First-principles data

1. adsorbed layer of CO on Al-terminated Al₃Ta(110), 1.4 nm² cell: RPBE//rev-vdW-DF2 (remark: not checked against measurements) integral adsorption energy per adsorbate at 0.7 nm⁻² (negative if bound) -0.51 eV, integral adsorption energy per adsorbate at 2.2 nm⁻² (negative if bound) -0.45 eV, integral adsorption energy per adsorbate at 4.3 nm⁻² (negative if bound) -0.37 eV, integral adsorption energy per adsorbate at 6.5 nm⁻² (negative if bound) -0.36 eV, integral adsorption energy per adsorbate at 8.6 nm⁻² (negative if bound) -0.31 eV, integral adsorption energy per adsorbate at 10.8 nm⁻² (negative if bound) -0.25 eV
2. an adlayer of NO on Ir(111), 1.03 nm² cell: rev-vdW-DF2 integral adsorption energy per adsorbate at 15.5 nm⁻² (negative if bound) -1.64 eV
3. an adlayer of NH3 on Mo(321), 1.11 nm² cell: rev-vdW-DF2 (remark: a forced packing, past saturation) integral adsorption energy per adsorbate at 10.8 nm⁻² (negative if bound) -0.46 eV
4. AlCl-covered W(110), 1.14 nm² cell: optB88-vdW//rev-vdW-DF2 (remark: not checked against measurements; lies above a mixture of thinner and denser layers in rev-vdW-DF2) integral adsorption energy per adsorbate at 3.5 nm⁻² (negative if bound) -2.90 eV, integral adsorption energy per adsorbate at 5.3 nm⁻² (negative if bound) -2.95 eV, integral adsorption energy per adsorbate at 11.4 nm⁻² (negative if bound) -2.59 eV
5. NO-covered Cu(111), 0.9 nm² cell: RPBE//rev-vdW-DF2 integral adsorption energy per adsorbate at 1.1 nm⁻² (negative if bound) -0.66 eV, integral adsorption energy per adsorbate at 4.4 nm⁻² (negative if bound) -0.59 eV, integral adsorption energy per adsorbate at 6.7 nm⁻² (negative if bound) -0.55 eV, integral adsorption energy per adsorbate at 8.9 nm⁻² (negative if bound) -0.58 eV, integral adsorption energy per adsorbate at 11.1 nm⁻² (negative if bound) -0.48 eV, integral adsorption energy per adsorbate at 13.3 nm⁻² (negative if bound) -0.41 eV
6. an adlayer of NO on Ru/Si-terminated CsCl-type RuSi(110), 0.97 nm² cell: r²SCAN+rVV10//rev-vdW-DF2 (remark: not checked against measurements; at best metastable in rev-vdW-DF2; a forced packing, past saturation) integral adsorption energy per adsorbate at 16.5 nm⁻² (negative if bound) -0.65 eV
7. adsorbed CH₃ on the Al/Rh-terminated (110) surface of RhAl, 1.01 nm² cell: rev-vdW-DF2 (remark: not checked against measurements; the surface itself rearranges; a forced packing, past saturation; may be far too high, as forms that rebuild the surface were set aside) integral adsorption energy per adsorbate at 12.9 nm⁻² (negative if bound) -1.00 eV
8. COD overlayer on Rh(111), 1.01 nm² cell, cod: 1,5-cyclooctadiene: rev-vdW-DF2 (remark: not checked against measurements) integral adsorption energy per adsorbate at 1.0 nm⁻² (negative if bound) -2.06 eV, integral adsorption energy per adsorbate at 2.0 nm⁻² (negative if bound) -1.73 eV, integral adsorption energy per adsorbate at 3.0 nm⁻² (negative if bound) -1.62 eV